DFT results

We ran DFT-LDA on S substituting for Te (S_Te) in stannite-type Cu2HgSnTe4 (1 of 16 replaced) (remark: doubtful: it includes the strain energy of another functional's geometry) and found that its substitution energy E_sub is -0.4 eV.